Computed values

Formula; Case; Method; Remark; O 1s core-level shift (CLS) from the mean O binding energy in the pristine film [eV]
InGaZnO4 (amorphous, quench rate = 270 K/ps); "O atom (of a hydroxyl; neighbours Zn at 1.94 Å (which has 4 O), Ga at 2.13 Å (5 O), In at 2.39 Å (6 O); H at 0.991 Å; 0.99 Å from the defect) at interstitial H (charge -1; as a hydroxyl; nearest metals Zn at 2.1 Å, Ga at 2.3 Å, Ga at 2.5 Å, In at 2.9 Å and In at 3.2 Å)"; r2SCAN ΔSCF; "a learned potential made the glass; metals trap two of the electrons, and in HSE06 such forms are almost never as stable as charge +1; includes a lasting rearrangement of the glass; without the cell's charged background, about 0.2 eV higher per unit of positive charge"; 1.23